DFT results

crystal; case; theory; remark; binding energy relative to 2 free H atoms (positive if bound), Fermi level at the CBM of GaN [eV]
Ga-site vacancy with 2 H atoms added, near the interface of Al₂O₃ on (0001) GaN; distance from interface 1 0.8 Å, within GaN, (0001) Ga-face in contact with Al₂O₃; DFT-r2SCAN; "one site in one model; includes a wider rearrangement of the stack; not checked against measurements"; 7.73